First-principles data

## Cp adsorbed on Ni(111)
rev-vdW-DF2 results
shortest C–Ni bond length between adsorbate and surface: 1.99 angstrom
longest carbon-carbon bond length in the adsorbate: 1.47 angstrom